Calculated properties

- monoclinic Si₇C (Pm), P replacing Si (site 5 of 7), 3.57% P doping: GGA-PBEsol density of states within about 0.4 eV of the Fermi level 0.151 states/eV per atom
- orthorhombic BeHgZn₃Te₅ (Imm2), (100) surface, 8.5 Å thick layer: GGA-PBEsol surface energy 0.31 J/m2
- orthorhombic ZnVO₃ (Cmcm), (010) surface, 5.1 Å thick layer: HSEsol electron affinity 4.10 eV
- tetragonal Ca₂AgAl₇ (P4mm), neutral C in an interstitial position, relative to the pure elements, supercell of 40 atoms: GGA-PBEsol formation energy 2.19 eV